wurtzite AlN, gold substitutional on aluminum, charge +2, spin 1, about C3v symmetry, nucleus: Al with 4 N at 1.86 to 1.89 Å, 1.89 Å from the atom with the most spin, mean of 6 alike by DD-PBE0 on HSE06 geometries (remark: the isotropic part lacks core polarization) => a_iso(²⁷Al) -5.78 MHz, ²⁷Al anisotropic hyperfine constant b (A∥ = a + 2b) 0.82 MHz
V on Ta's site in amorphous Ta2N, mean over sites by DFT (r2SCAN) (remark: not checked against measurements; a learned potential made the glass; sites were chosen for an easy hop of the host's atom) => Eb(solute–V_Ta), neighbouring pair, positive for attraction -0.04 eV, migration energy for exchange with a neighbouring Ta vacancy 0.53 eV, relative activation energy for vacancy hopping vs Ta (barrier difference less binding) -0.10 eV
beryllium and germanium co-doped AlN, hexagonal BN-like polymorph with planarity enforced, 4.17% and 4.17% of cation sites respectively, fully relaxed Al₄₄Be₂Ge₂N₄₈ supercell, one special quasi-random structure by r2SCAN+rVV10 (remark: not checked against measurements) => a 3.271 Å, c-axis lattice parameter 4.168 Å
Ba,Nb-codoped polar orthorhombic Hf₀.₅Zr₀.₅O₂ (Pca2₁) with 6.25% Ba and 12.5% Nb on the cation sites, fully relaxed Hf₁₃Zr₁₃Nb₄Ba₂O₆₄ supercell, one special quasi-random structure by r2SCAN+rVV10 => Bader charge of Nb (average) 2.87 e, Bader charge of Hf (average) 2.72 e, Bader charge of Zr (average) 2.68 e, Bader charge of Ba (average) 1.53 e, Bader charge of O (average) -1.33 e
4H-SiC(0001), with one OH on each top Si atom, ordered monolayer of the aminosilane C15H33NSi (O-H* + R-SiMe2(NMe2) → O-SiMe2R* + HNMe2, R = undec-10-enyl), 2.44 molecules per nm², 1 per cell by BEEF-vdW on rev-vdW-DF2 geometries (remark: this kind of calculation missed its lab check; on the hexagonally stacked one of this polytype's two terraces; such changes were mostly too negative; the uncoated slab has two close forms, which differ in work function) => surface-dipole contribution to the work function change on coating (vacuum-level step, no band bending) 0.01 eV
α-cristobalite SiO₂(101) slab with 4.9 single Si–OH groups per square nanometer of surface, reaction Sn-O-H* + GaMe3 → Sn-O-GaMe2* + CH4 (next cycle's ligand exchange; following O-H* + SnCl4 → O-SnCl3* + HCl and then O-SnCl3* + H2O → O-SnCl2(OH)* + HCl and then O-SnCl2(OH)* + H2O → O-SnCl(OH)2* + HCl and then O-SnCl(OH)2* + H2O → O-Sn(OH)3* + HCl; the grafted Sn is bonded to one O and one OH of the surface), computational cell spanning 1.63 nm^2 by transition-state theory on RPBE//r2SCAN+rVV10 (remark: r2SCAN+rVV10 missed its lab check on barriers; the starting surface has a lower form) => common logarithm of the reaction rate in s⁻¹ per open site under 1 Torr of reactant gas at 100 °C -6.8, common logarithm of the reaction rate in s⁻¹ per open site under 1 Torr of reactant gas at 200 °C -5.3, common logarithm of the reaction rate in s⁻¹ per open site under 1 Torr of reactant gas at 300 °C -4.3, common logarithm of the reaction rate in s⁻¹ per open site under 1 Torr of reactant gas at 400 °C -3.5
the product complex of the gas-phase ligand exchange RuOF4 + Al(CH3)2Cl → RuOClF3 + Al(CH3)2F, singlet by ωB97X-D3(BJ) => Ru–F separation for the bond that undergoes scission in the reaction 2.09 Å, Mayer bond order (MBO) of the Ru–F bond cleaved during the reaction 0.41, Al–Cl separation for the bond that undergoes scission in the reaction 4.73 Å, Mayer bond order (MBO) of the Al–Cl bond cleaved during the reaction 0.00, ruthenium–chlorine distance for the bond that the reaction forms 2.18 Å, Ru-Cl MBO (bond formed on reaction) 1.15
V_O + 2H defect close to the β-Ga₂O₃(2̄01)/amorphous SiO₂ interface, β-Ga₂O₃, 1.0 Å from interface 1 by TASK (remark: one site in one model; a metastable level in HSE06; the passivant doesn't stay bonded at the defect; its depth differs with its charge; the same calculation in HSE06 missed its lab check) => defect transition energy (+2/+1) measured upward from the top of the β-Ga₂O₃ valence band 2.73 eV
gas-phase reaction MoCp2 + B(OH)(OSiH3)2 → MoH(OB(OSiH3)2)Cp2, second reactant: a molecular model of boron's hydroxyl; surface modeled: silica by r2SCAN-D4//ωB97X-D3(BJ) (remark: not checked against measurements) => enthalpy barrier at 298 K with respect to the free reactants on the singlet potential energy surface 20.4 kJ mol⁻¹
reaction Si2H6* → 2 SiH3* on Ru/Si-terminated CsCl-type RuSi(110) precovered with 6.2 CO per nm², periodic surface cell of 0.97 square nanometres by rev-vdW-DF2 (remark: this method missed its lab check on clean surfaces' barriers) => reverse activation barrier from the separately adsorbed products 2.13 eV, transition-state energy relative to the gas-phase reactant -0.05 eV, change in transition-state energy from the clean surface, with both energies relative to the gas 1.85 eV
antiparallel bilayer of H-WTe2 on SnS2 in AbC AcA stacking, stacking order: bottom → top, anions: uppercase, in-plane lattices: strained to match by rev-vdW-DF2 (remark: not checked against measurements; rough, as the gap is nearly or fully closed) => potential step (top vacuum minus bottom vacuum) 344.4 mV, interlayer shear mode of rigid layers 19.9 cm⁻¹, rigid-layer breathing mode frequency 30.1 cm⁻¹
bare GaN(10-10), band of the Si-N stretch of N bonded to three Ga and Si (mixed with the symmetric Ga-N stretch of N bonded to three Ga and Si; one mode per cell) at the reacting site after the step SiMe3(NMe2) → SiMe3* + NMe2*, 1.0 nm² cell by DFT (PBEsol) (remark: not checked against measurements; the product may have lower forms) => infrared intensity per cell for polarization perpendicular to the surface 43 km/mol
amorphous mixed oxide of indium, gallium and zinc in the atomic proportions 1:1:2, In atom (bonded to 6 O; 3.02 Å from the defect) at interstitial H (charge -1; as H on metal; nearest metals Zn at 1.8 Å, Zn at 1.8 Å, Zn at 2.5 Å, Zn at 2.7 Å and In at 3.0 Å) by HSE06 on r2SCAN geometries (remark: such values missed their lab check, which had only other elements; a learned potential made the glass; usually not the lowest form at this charge; the sign means little, as η is near 1) => nuclear quadrupole interaction constant C_Q(¹¹⁵In) 166 MHz
clean Si₀.₂₅Ge₀.₇₅(001)-(2×1) surface, band of the bend of SiH bonded to two Ge and Si (2 modes per cell) at the reacting site after the step SiH3CH3(g) → SiH2CH3* + H* (at the two atoms of one dimer (bare Si and bare Si)), slab model with a cell area of 2.5 nm² by DFT (PBEsol) (remark: the product may have lower forms) => intensity-weighted band center in the harmonic approximation 573 cm⁻¹
abstraction reaction O + Cu(Me-amd) → OH + Cu(CH₃NC(CH₃)NCH₂) (gas phase), Me-amd: N,N'-dimethylacetamidinate by PW6B95-D3(BJ)//ωB97X-D3(BJ) (remark: the same calculation in ωB97M-V missed its lab check on transition metals' reaction enthalpies) => heat of reaction ΔH at 298 K -105.1 kJ mol⁻¹
rock-salt ZnO co-doped with 16.7 at.% Li and 16.7 at.% Y (cation basis), fully relaxed Zn₃₂Li₈Y₈O₄₈ supercell, one special quasi-random structure by HSE06 on r2SCAN+rVV10 geometries (remark: the same calculation in r2SCAN+rVV10 missed its lab check) => energy relative to the wurtzite phase 82.4 meV per formula unit